Calculated properties

We ran DFT (PBEsol) on MoMn3 [Cmcm] and found that its total magnetic moment per atom is 0.72 μ_B/atom.
When Hf3FeIr2 [P4/mmm] (+2.4% biaxial strain in the (001) plane, other dimensions held) is calculated with DFT (r2SCAN), the calculated electronic band gap is 0.00 eV.
We ran GW (G0W0@r2SCAN) on Sr2Ga2Se5 [Ima2] and found that its calculated electronic band gap is 1.08 eV.
We ran DFT (PBEsol) on BeCd6S7 [R3] and found that its θ_D from the mean sound velocity is 251.7 K.
We ran hybrid DFT (HSE06) on Hg2Zn3SSe4 [R3m] and found that its calculated direct band gap is 0.929 eV.
We ran EAM (force field) on TaMo7 [P4/mmm] (-0.8% uniaxial strain along [110]) and found that its E_strain is 1.057 meV per atom and its σ (uniaxial, tension positive) is -2.678 GPa.
When GeSi8C [R3m] is calculated with PET-OMat-S (machine-learned potential), the K_0 is 90 GPa.
We ran DFT (PBEsol) on MgIn2HfO6 [R-3] (on the lattice of MgLa2HfO6) and found that its K_0 is 98 GPa.